compound & symmetry & case & functional & remark & VBM depth below vacuum [eV] \\
\hline
chalcopyrite-type ZnGeP₂ (110) & - & 3.9 Å film & DFT (PBE) & - & 5.71 \\
La4N2S3 & Pnnm & (100) surface, 10.2 Å film & DFT (PBE) & - & 4.29 \\
vacancy-ordered double perovskite Cs₂TeCl₆ (111) & Fm-3m & 18.1 Å film & DFT (PBEsol) & - & 6.06 \\
SnSSe & P3m1 & two-dimensional structure, 1 layer & DFT-LDA & doubtful & 6.15 \\